crystal & space group & case & theory & remark & result \\
\hline
Mo1 Rh2 & Cmcm & - & SevenNet-l3i5 (machine-learned potential) & - & bulk modulus 254 GPa \\
Cl6 Cs2 Ir1 Tl1 & Fm-3m & - & DFT-PBEsol & - & shear modulus (Hill average) 10.02 GPa; Young's modulus (Hill average) 26.47 GPa; elastic constant C11 54.19 GPa; elastic constant C12 9.85 GPa; elastic constant C44 5.50 GPa \\
Al3 Ba1 Si1 & I4mm & - & DFT-PBEsol & - & bulk modulus 60 GPa \\
ordered MgS0.5Te0.5 & P3m1 & - & DFT-HSE06 & - & computed band gap 2.38 eV \\
Ag1 Cu1 Zr4 & P4/mmm & - & DFT-PBEsol & - & density of states within about 0.2 eV of the Fermi level 0.693 states/eV per atom; shear modulus (Hill average) 43.27 GPa; Young's modulus (Hill average) 115.4 GPa; elastic constant C11 175.8 GPa; elastic constant C12 62.52 GPa; elastic constant C13 104.6 GPa \\
ordered SrCdSi0.5Ge0.5 & P4mm & - & DFT-PBEsol & - & density of states within about 0.2 eV of the Fermi level 0.219 states/eV per atom; shear modulus (Hill average) 30.31 GPa; Young's modulus (Hill average) 75.09 GPa; elastic constant C11 93.23 GPa; elastic constant C12 19.15 GPa; elastic constant C13 31.19 GPa \\
Cl8 Hg2 Pd1 Rb2 & C2/m & +2.25% shear strain between [010] and [001] & DFT-r2SCAN & - & static permittivity 7.5 \\
Ca1 F6 Lu1 Na1 & P3 & - & DD-r2SCANH & - & computed band gap 13.08 eV \\
InAl2As2P & Pm & - & DFT-r2SCAN & without LO-TO splitting & top optical phonon 431 cm⁻¹ \\
ordered HgMo0.5W0.5O4 & C2 & - & TASK & - & hole mass (harmonic mean over directions) 2.454 m_e \\
PbZnSeTe & P3m1 & on the lattice of CdZnSeTe & DFT-r2SCAN & - & mean distance to the nearest neighbour 2.607 Å; mean distance from the Pb site to its 4 nearest neighbours 2.899 Å \\
SrGa2Se2Te2 & Cccm & - & DFT-HSE06 & - & volume 30.7 Å³ per atom \\
Cu1 Mg4 Rh1 & I422 & +4.5% shear strain between [110] and [001] & DFT-PBEsol & - & lowest optical phonon at the zone centre (negative if imaginary) 105.0 cm⁻¹ \\
Al6 Nb2 Pt3 Ta1 & Cmmm & - & DFT-r2SCAN & doubtful: the cell and its end members may not have kept one structure & energy of mixing from NbPtAl2 and TaPtAl2 in the P4/mmm structure 1.103 meV/atom \\
Cu2 Mg1 Se1 Si1 Te3 & Cm & - & DFT-HSE06 & - & computed band gap 1.65 eV \\
Al4 As2 N1 P1 & P-42m & - & PET-MAD-S 1.6 (machine-learned potential) & without LO-TO splitting & top optical phonon 507 cm⁻¹ \\